Simulation summary

Within PBEsol, the (010) surface of HfTiSi2 (space group Pmc21) (10.2 Å film) is found to have a work function Φ of 3.99 eV.